[hybrid DFT (HSE06)] moissanite-6H (SiC), Cr_Si center (site 3 of 3), 1 in 24: calculated largest spacing between adjacent energy levels near the Fermi level = 2.519 eV, calculated energy gap between occupied and unoccupied states = 2.519 eV, net spin magnetic moment per cell = 2 μ_B, maximum atom-resolved spin moment = 2.144 μ_B; vs observed: undoped SiC (α (mainly 6H), P63mc): band gap 2.86 eV (298 K)
[DFT (r2SCAN)] Al2C (aluminum carbide) [P6_3/mmc, #194], V_C^× center, 54-atom cell: density of states N(E) averaged over approximately EF ± 0.4 eV = 0.151 states/eV per atom
[DFT (r2SCAN)] In8TeS2Se5, isolated sheet: calculated largest spacing between adjacent energy levels near the Fermi level = 1.908 eV, calculated energy gap between occupied and unoccupied states = 1.908 eV
[rVV10] MoVSeTe3 [C2/m, #12], isolated sheet, 4 layers: work function = 5.02 eV
[vdW-DF-cx] intermetallic Ta4W5 [I4/mmm, #139]: density of states N(E) averaged over approximately EF ± 0.4 eV = 0.670 states/eV per atom
[DFT (r2SCAN)] intermetallic Sc4TiAl3 [P4/mmm, #123], Hf_Sc center, 1 in 16: cell parameter a = 4.802 Å, cell parameter along the c axis = 6.856 Å, average distance from the dopant site to its 8 nearest neighbors = 2.932 Å, change in cell volume per atom = -0.426 %
[hybrid DFT (HSE06)] SnTe (tin telluride) [Pnma, #62]: calculated E_gap = 0.50 eV; vs observed: SnTe (NaCl type, Fm-3m): band gap 0.18 eV (300 K)
[DFT (PBEsol)] Rb2Cu2ZrS4 (rubidium copper zirconium sulfide) [C2/m, #12], (010) face, 5.7 Å film: calculated direct band gap = 0.542 eV
[DFT (LDA)] Ga4AlAs2Sb3 [Cm], Se substituting for Sb (site 3 of 3), 1 in 9 (remark: doubtful: it includes the strain energy of another functional's geometry): substitution energy = -0.09 eV
[DFT (LDA)] β-Nb2C, Zr_Nb center, 1 in 18 (remark: doubtful: it includes the strain energy of another functional's geometry): substitution energy = 0.14 eV
[hybrid DFT (HSE06)] AgGa2AsSe2 [I-4m2, #119], Ge_Ga center, 1 in 10: calculated largest spacing between adjacent energy levels near the Fermi level = 0.514 eV, calculated energy gap between occupied and unoccupied states = 0.000 eV
[MS1] intermetallic MgPd9Cu2 [P4/mmm, #123], Ag_Cu center, 1 in 8: density of states N(E) averaged over approximately EF ± 0.4 eV = 0.858 states/eV per atom
[HISS] InCrO3 [R-3], (0001) surface, 9.4 Å film: CBM depth below vacuum = 2.47 eV
[hybrid DFT (HSE06)] Cs4CaF5 (cesium calcium fluoride) [I4/m, #87], V_F^× center (next to 2 Ca), 30-atom cell, from the pure elements (remark: doubtful: it includes the strain energy of another functional's geometry): formation energy = 6.94 eV
[LAK] SrAuP (strontium gold phosphide) [P6_3/mmc, #194], (11-20) face, 8.6 Å film (remark: doubtful: it includes the strain energy of another functional's geometry): surface formation energy = 0.71 J/m2
[DFT (r2SCAN)] LiHf2N3 (lithium hafnium nitride) [C2/m, #12] (remark: doubtful): orientationally averaged effective hole mass (harmonic average) = 0.770 m_e
[DFT (r2SCAN)] intermetallic ScIrCoSn [F-43m, #216], (110) face, 6.7 Å film: density of states N(E) averaged over approximately EF ± 0.2 eV = 0.483 states/eV per atom, DOS spin polarization near EF = 7.38 %, maximum atom-resolved spin moment = 1.540 μ_B
[DFT (PBEsol)] Zr4CN3 [P-3m1], (11-20) surface, 6.4 Å film: surface formation energy = 2.85 J/m2
[r²SCAN+SOC] intermetallic Ta2Nb5Pd [I4/mmm, #139], Ta_Pd^× center, 32-atom cell: density of states N(E) averaged over approximately EF ± 0.4 eV = 1.041 states/eV per atom
[DFT (r2SCAN)] La2AuSb4 (lanthanum gold antimonide) [P-4m2, #115], V_Au^× center, 28-atom cell: density of states N(E) averaged over approximately EF ± 0.4 eV = 0.437 states/eV per atom
[DFT (PBEsol)] ZrNb2VN4 (zirconium niobium vanadium nitride) [Pmm2, #25], W_Nb center (site 1 of 2), 1 in 8: density of states N(E) averaged over approximately EF ± 0.4 eV = 0.387 states/eV per atom
[hybrid DFT (HSE06)] Ba2NiP (barium nickel phosphide) [R3m, #160], (11-20) face, 8.2 Å film (remark: doubtful: it includes the strain energy of another functional's geometry): surface formation energy = 0.42 J/m2
[r²SCAN+D3(BJ)] Ga5Al2As6Sb [R3m, #160], V_Ga^× center (site 4 of 5), 42-atom cell, from the pure elements (remark: doubtful: it includes the strain energy of another functional's geometry): formation energy = 3.65 eV
[rVV10] PbO2 (lead oxide) [Pnma, #62], Pt_Pb center, 1 in 8 (remark: doubtful: it includes the strain energy of another functional's geometry): substitution energy = 1.06 eV
[DFT (r2SCAN)] intermetallic CaMgNi2In4 [Amm2, #38], (010) face, 4.2 Å film: density of states N(E) averaged over approximately EF ± 0.2 eV = 0.522 states/eV per atom
[r²SCAN+rVV10] Co3NiSe8 (cobalt nickel selenide) [C2/m, #12]: cell parameter a = 10.16 Å, b = 6.978 Å, cell parameter along the c axis = 7.872 Å, ρ_calc = 6.733 g/cm³, mean nearest-neighbour (NN) spacing = 2.353 Å, ∠(a, c) of the conventional cell = 129.9 deg
[HISS] CdSnSiO5 [C2/c, #15], Al_Si center, 1 in 4: calculated largest spacing between adjacent energy levels near the Fermi level = 3.019 eV, calculated energy gap between occupied and unoccupied states = 2.071 eV, net spin magnetic moment per cell = 1 μ_B, maximum atom-resolved spin moment = 0.432 μ_B
[DFT (r2SCAN)] CoSiGe [F-43m, #216]: calculated E_gap = 0.00 eV
[DFT (PBEsol)] intermetallic Ni5Cu7 [Pmm2, #25], V_Ni^× center (site 4 of 5), 48-atom cell, Ni-rich: formation energy = 1.66 eV
[DFT (LDA)] Ag3CuAl2 [P3m1]: density of states N(E) averaged over approximately EF ± 0.4 eV = 0.296 states/eV per atom
[DFT (PBEsol)] Zr2VFe3 [P63/mmc], Sn substituting for V, 1 in 6: cell parameter a = 5.018 Å, cell parameter along the c axis = 7.881 Å, average distance from the dopant site to its 6 nearest neighbors = 2.588 Å, change in cell volume per atom = 1.779 %
[DFT (r2SCAN)] Pb6SSe2Te3 [P3m1, #156], I_Se center (site 2 of 2), 1 in 8 (remark: doubtful): substitution energy = 0.51 eV